Calculated properties

According to r²SCAN, CsPbI₂Cl (P4/mmm, No. 123) (remark: doubtful: the cell and its end members may not have kept one structure) has an energy of mixing from CsPbCl3 and CsPbI3 in the Pm-3m structure of 6.120 meV/atom.